First-principles data

According to HSE06 on r²SCAN geometries, an O atom (bonded to 2 In and 2 Ga; to 2 In and 1 Ga without the defect; 3.55 Å from the defect) at interstitial H (charge +1; as a hydroxyl; nearest metals Ga at 2.5 Å, In at 2.7 Å, In at 2.8 Å, Ga at 3.1 Å and In at 3.1 Å) in InGaZnO4 (amorphous) (remark: such values missed their lab check; a learned potential made the glass) has a NQCC C_Q for ¹⁷O of 4.08 MHz.